Simulation summary

LaSbSc (No. 139) / DFT-r2SCAN (remark: doubtful: it includes the strain energy of another functional's geometry) / formation energy -1.01 eV per atom
CuGeO2 (P4/nmm) / DFT (LDA) / formation energy -0.90 eV per atom
Bi2BrO4Y (No. 123) / DFT-PBE / formation energy -2.02 eV per atom
LiNbS2 (No. 156) / DFT (LDA) (remark: doubtful: it includes the strain energy of another functional's geometry) / formation energy -1.28 eV per atom
HfSiO4 (F-43m) / DFT-PBE / formation energy -3.15 eV per atom; vs expt.: HfSiO4 (hafnon (zircon structure), I41/amd): formation enthalpy = -2050.6 kJ/mol (298 K, drop solution calorimetry)
Sr2Mg3As2O2 (I4/mmm) / DFT-PBE (remark: doubtful: it includes the strain energy of another functional's geometry) / formation energy -1.66 eV per atom
C3GeSn4 (No. 156) / rVV10 / formation energy 0.75 eV per atom
H2TiWO6 (R3) / DFT-PBEsol / formation energy -1.90 eV per atom
Cd2S2SeZn (No. 44) / PET-OMat-S (machine-learned potential) / formation energy -0.68 eV per atom
BrCs2Na2P (No. 99) / DFT-PBE / formation energy -0.77 eV per atom
Mn2S7Y2 (No. 227), FM state / DFT-r2SCAN (remark: doubtful: it includes the strain energy of another functional's geometry) / formation energy -1.41 eV per atom
CGe2Si2Sn (No. 156) / PET-MAD-S 1.6+D3(BJ) (machine-learned potential) / formation energy 0.23 eV per atom